r2SCAN+SOC predicts that Ti_Ir^{0} in orthorhombic titanium iridium oxide (TiIrO4) (Pmn2_1) (48-atom supercell) has a density of states within about 0.4 eV of the Fermi level of 0.256 states/eV per atom.
MACE-MPA-0 (machine-learned potential) predicts that the (010) surface plane of orthorhombic platinum nickel germanide (Pt5NiGe4) (Amm2) (6.9 Å thin film) has a surface energy of 1.05 J/m2.
AM05 predicts that tetragonal hafnium titanium silicide (HfTiSi) (P4/nmm) (remark: doubtful: it includes the strain energy of another functional's geometry) has a formation energy of -0.81 eV/atom.
mBEEF gives the (010) surface plane of monoclinic Ba2HgO2Br2 (C2/m) (6.4 Å thin film) (remark: doubtful: it includes the strain energy of another functional's geometry) a surface energy of 0.46 J/m2.
rVV10 gives a 2D slab of trigonal titanium tin platinum selenide (TiSnPtSe6) (P312) (2-layer) a mean electron effective mass of 0.84 m_e.
HSE06 predicts that monoclinic ZnSnAsSb (Cc) has a theoretical widest gap near the Fermi level of 0.445 eV and a theoretical gap between filled and empty levels of 0.445 eV.
HSE06 predicts that the (100) surface plane of monoclinic Ag-In compound Ag7In3 (C2/m) (14.6 Å thin film) (remark: doubtful: it includes the strain energy of another functional's geometry) has a surface energy of 0.77 J/m2.
HSE06 predicts that the (101) surface plane of tetragonal Nb-V-W compound Nb5VW4 (P4/mmm) (9.4 Å thin film) has a density of states within about 0.2 eV of the Fermi level of 0.710 states/eV per atom.